DFT results

| compound | case | method | remark | result |
|---|---|---|---|---|
| interstitial O in a stack of monoclinic HfO2(001) sandwiched between TiN(111) electrodes | 1.3 Å from the outermost atomic plane of the electrode at interface 2, 6.3×10¹³ cm⁻² | r2SCAN meta-GGA | one site in one model; not checked against measurements | formation energy with EF at the electrode Fermi level, relative to O2 molecules -5.69 eV |
| F substituting for O in a TiN(001)/monoclinic ZrO2(010)/TiN(001) stack carrying 5.5 extra O atoms per nm² | site in the monoclinic-phase ZrO2 film with 3 Zr bonds, 10.0 Å from the electrode's outermost plane at interface 1, 9.2×10¹³ cm⁻² | LAK | one site in one model; not checked against measurements | E_f(EF,electrode) relative to molecular F2 and molecular O2 -0.30 eV |